When rhombohedral elemental selenium (No. 148) (at 2 GPa) is calculated with HSE06+D3, the length of lattice vector a is 11.02 Å, the unit cell dimension c is 4.313 Å, the density is 5.204 g/cm^3, the mean nearest-neighbour distance is 2.347 Å, the shortest Se–neighbor distance in the first coordination shell is 2.347 Å and the longest Se bond length in the first coordination shell is 2.347 Å. In experiments on Se (rhombohedral Se6 (cyclohexaselenium), R-3) at ambient pressure, the density is 4.71 g/cm³ (293 K, X-ray density, X-ray diffraction). In experiments on Se (rhombohedral, R-3) at ambient pressure, a = 11.4 Å (X-ray diffraction). When Cu4Zn3Al (I4/mmm) is calculated with r²SCAN, the D(E) averaged from about 0.2 eV below to about 0.2 eV above E_F is 0.204 states/eV per atom. When Cd3Zn3S5Te (P3m1) is calculated with r²SCAN, the E_f is -0.78 eV atom⁻¹. When CoMnTa4 (No. 97) is calculated with PET-OMat-S (machine-learned potential), the E_f is -0.13 eV atom⁻¹. We ran DD-RSH-CAM on strontiofluorite (strontium difluoride) (+1.5% shear strain between [001] and [110]) and found that its calculated lowest direct bandgap is 12.97 eV. When Au3Pt (No. 12) (+1.2% biaxial strain in the (001) plane) is calculated with PBEsol (remark: without LO-TO splitting), the maximum zone-center phonon frequency (no LO-TO splitting) is 164 1/cm. We ran PBEsol on ordered ZrSb0.5P0.5 (No. 194) and found that its volume is 20.6 Å3/atom. We ran r²SCAN on TiSi3C4 (R3m) and found that its volume is 11.0 Å3/atom. When Y2Ga3Al3 (Pmmm) is calculated with r²SCAN, the volume is 19.0 Å3/atom. When ordered ZrS0.5SeTe0.5 (No. 6) (+2.4% uniaxial strain along [001], other dimensions held) is calculated with HSE06+D3(BJ), the calculated lowest direct bandgap is 0.471 eV, the elastic strain energy is 4.929 meV/atom and the longitudinal stress in uniaxial tension (+) or compression (−) is 2.658 GPa. When potassium hexafluororuthenate(V) (No. 149) is calculated with SevenNet-0 (machine-learned potential), the single-crystal elastic constant C44 is 9.65 GPa, the ν (Hill average) is 0.338, the isotropic aggregate V_P is 2.444 km/s, the transverse elastic wave velocity in the polycrystal is 1.210 km/s and the elastic Debye temperature θ_D is 149.6 K. We ran HSE06 on ordered Si0.25Ge0.75O2 (No. 81) (-2.4% biaxial strain in the (001) plane) and found that its volume is 15.6 Å3/atom. When Si4CGe3 (No. 38) is calculated with PET-OMAD-S (machine-learned potential) (remark: without LO-TO splitting), the maximum zone-center phonon frequency (no LO-TO splitting) is 651 1/cm. When Al2ScB2N5 (No. 44) is calculated with DSH, the calculated lowest direct bandgap is 3.974 eV. When ordered Cs0.2K0.8Cl (No. 71) is calculated with LDA, the calculated lowest direct bandgap is 4.532 eV. When Ti6AgSb2 (P-62m) is calculated with PBEsol, the wavenumber of the lowest-lying optical phonon at the Brillouin zone centre (negative if imaginary) is 94.34 1/cm, the phonon contribution to the basal-plane electrical resistivity at 300 K is 239.2 μΩ-cm, the phonon-induced electrical resistivity in the c direction at 300 K is 31.24 μΩ-cm, the EPC constant λ is 0.460 and the mean free path l_e of conduction electrons at 300 K is 2.593 nm. We ran optB88-vdW on AgZrSe2 (P-3m1) and found that its elastic Debye temperature θ_D is 216.4 K. When FeCo2 (No. 15) (+2.4% uniaxial strain along [010]) is calculated with SevenNet-0 (machine-learned potential), the wavenumber of the lowest-lying optical phonon at the Brillouin zone centre (negative if imaginary) is 106.7 1/cm. We ran HSE06 on Ta3NbN4O4 (P1) and found that its calculated lowest direct bandgap is 3.240 eV. When Ag2SnSeSTe (Cc) is calculated with SOGGA, the volume is 27.0 Å3/atom. We ran PBEsol on W3Si5Ge (No. 5) and found that its E_f is -0.29 eV atom⁻¹. When Ca2O2Br2Cl (No. 8) is calculated with r²SCAN, the E_f is -1.97 eV atom⁻¹. We ran HSE06 on ordered Zn0.2Cd0.8S0.6Te0.4 (No. 1) and found that its calculated bandgap is 1.73 eV. When ZnCuY2P2O2 (No. 115) is calculated with HSE06, the E_f is -1.90 eV atom⁻¹.